With r²SCAN, we obtain for an O atom (bonded to 2 Ga and 1 Zn; 2.82 Å from the defect) at an O vacancy (charge +2; the missing O was bonded to 2 Ga and 1 Zn; nearest metals Zn at 1.7 Å, Ga at 2.2 Å, Ga at 2.6 Å, Ga at 3.1 Å and Zn at 3.1 Å) in gallium zinc oxide (amorphous, 2 Ga per 1 Zn) (remark: not checked against measurements; a learned potential made the glass; includes a lasting rearrangement of the glass; without the cell's charged background, about 0.2 eV higher per unit of positive charge; with the core hole its sign may differ) an initial-state O 1s binding-energy shift (relative to its element's mean in the defect-free film) of 0.16 eV and an initial-state O 1s binding-energy shift (relative to the same atom without the defect) of -0.34 eV. With DD-r2SCAN, we obtain for a W–H defect pair (W(Hf)–Hᵢ) in ordered Hf₀.₅Zr₀.₅O₂ (space group Pc) (net spin 1 μB at charge +2 and 2 μB at charge +1, in a metastable form at charge +2) (remark: the pair isn't bound at some charges; such barriers missed their lab check, and real ones can be far lower) a classical capture barrier from the configuration-coordinate curves (electron capture at charge +2) of 1.36 eV and a Marcus capture barrier (electron capture at charge +2) of 1.24 eV. Calculations on a recoiling N atom in Si2N2O (sinoite structure, axes c < b < a, bonded to 3 Si, 200-atom cell at 0 K, kicked along [-0.17 1 -0.64], 54° from pointing at a bonded neighbour, on a line that passes 1.4 Å from the Si atom 1.0 Å ahead, one trajectory after a recoil of 17.2 eV) with RPBE on r2SCAN geometries (remark: not checked against measurements) yield a potential energy over the perfect crystal's (at the trajectory's highest frame) of 13.42 eV. With r²SCAN, we obtain for an O atom (bonded to 1 In and 2 Ga; 2.81 Å from the defect) at an O vacancy holding one H (charge +1; as H on metal; the missing O was bonded to 2 In and 1 Ga; nearest metals In at 1.9 Å, In at 2.1 Å, Ga at 2.7 Å, Ga at 3.1 Å and Ga at 3.4 Å) in amorphous oxide with a metal composition of In:Ga:Zn = 3:2:1 (remark: such values missed their lab check; a learned potential made the glass) a quadrupole coupling C_Q of ¹⁷O of 5.92 MHz and a field-gradient asymmetry η of 0.59.